Computed values

compound	space group	system	method	remark	result	lab value
MgGe2	R-3m	-	DFT-r2SCAN	-	compression modulus 60 GPa	-
cubic titanium trialuminide	-	ε_biax = -0.75% in the (001) plane	DFT-PBEsol	-	average DOS within approximately ±0.2 eV of the Fermi level 0.588 states/eV per atom; average v_F 5.201 10⁵ m/s; energy difference ΔE with respect to the unstrained lattice 1.445 meV per atom; mean biaxial stress (tension positive) -1.754 GPa	-
HfAl2F8	C2/m	-	DFT-HSE06	-	theoretical band gap 3.96 eV	-
C2H14F4O5SeZr	P-1	-	rVV10	-	density ρ 2.330 g/cm3; mean nearest-neighbour (NN) spacing 1.218 Å; unit-cell edge length a 7.256 Å; lattice parameter b 8.354 Å; lattice parameter c 9.314 Å; Se-site bond distance averaged over the first neighbor shell 1.757 Å	-
Zr2Nb2Si3	C2/m	-	r2SCAN+rVV10	-	V/N 17.9 Å3/atom	-
AgCu4PtSn2	Pmm2	-	DFT-r2SCAN	-	average DOS within approximately ±0.2 eV of the Fermi level 0.293 states/eV per atom	-
Sn2SeO5	P-42_1c	-	HISS	-	theoretical band gap 4.59 eV	-
Ca3SnNb2O9	P-3m1	-	CHGNet 0.3.0 (machine-learned potential)	-	V/N 13.5 Å3/atom	-
GaAlNSb	Pmc21	-	DFT-PBEsol	-	ΔH_f -0.27 eV/atom	-
L12 TiPd3	-	ε_biax = +1.2% in the (111) plane	SevenNet-l3i5 (machine-learned potential)	without LO-TO splitting	highest-frequency Γ mode without LO–TO splitting 213 cm-1	-
Bi2CN2O2	P-3m1	-2.4% biaxial strain in the (10-10) plane	DFT-HSE06	-	theoretical minimum direct energy gap 3.277 eV; energy difference ΔE with respect to the unstrained lattice 9.501 meV per atom; mean biaxial stress (tension positive) -3.911 GPa	-
Nb2CSe2	R-3m	initially C2/m	MACE-MPA-0 (machine-learned potential)	doubtful: it includes the strain energy of another functional's geometry	ΔE (vs. P-3m1 phase) 1.17 meV per atom	-
CdCoF5	Immm	+2.4% shear deformation between [010] and [001]	DFT-HSE06	doubtful: two programs disagree under PBEsol	magnetic moment 0.57 Bohr magnetons per atom	-
CaAu4Bi4	I4/m	-	HSEsol	-	theoretical band gap 0.00 eV	-
CaPt2GeSi	P4/nmm	-	DFT-r2SCAN	-	compression modulus 127 GPa	-
BaSrTe2O8	P-3m1	-	DFT-r2SCAN	-	V/N 20.6 Å3/atom	-
Cd2InSbO6	R3	on the lattice of Mg2InSbO6	SevenNet-0+D3(BJ) (machine-learned potential)	-	compression modulus 248 GPa	-
Rh2Al2Si	P-3m1	-	DFT-HSE06	-	average DOS within approximately ±0.2 eV of the Fermi level 0.306 states/eV per atom; VRH shear modulus G 78.41 GPa; Young's modulus (Voigt–Reuss–Hill average) 206.1 GPa; elastic stiffness c11 282.1 GPa; elastic stiffness c12 155.6 GPa; elastic stiffness c13 122.0 GPa	-
C4H11NO2Te	Pmn2_1	at a pressure of 6 GPa	r2SCAN+D3(BJ)	-	unit-cell edge length a 7.858 Å; lattice parameter b 6.539 Å; lattice parameter c 5.284 Å; density ρ 2.847 g/cm3; mean nearest-neighbour (NN) spacing 1.211 Å; shortest H–X distance (X in the first shell) 1.026 Å	-
NbFeBC	P4/nmm	-	GAM	doubtful	MAE per atom (> 0 for easy axis) 0.077 meV per atom; magnetocrystalline anisotropy energy density (positive for an easy axis) 1.271 MJ/m³; orbital contribution to the magnetic moment of the most magnetic element 0.044 Bohr magnetons	-
low cristobalite (silica)	-	+4.5% shear deformation between [001] and [110]	HSE06+BSE	-	binding energy of the first direct exciton 1.358 eV; n(589 nm) with excitonic effects 1.567	unstrained SiO2 (low-cristobalite, P41212): refractive index = 1.487 (at 589 nm, 298 K, synthetic, mean index, white light, immersion); unstrained SiO2 (α-quartz, P3121): exciton binding energy = 0.6 eV (single crystal, approximate, absorption edge minus first exciton peak)
Cu2NF	I41/amd	-	DFT-PBEsol	-	ΔH_f -0.12 eV/atom	-
PdNiSn	P4/nmm	-	MACE-MPA-0 (machine-learned potential)	-	ΔH_f -0.32 eV/atom	-
KPdF3	Pm-3m	-	DFT-PBEsol	-	V/N 15.1 Å3/atom	-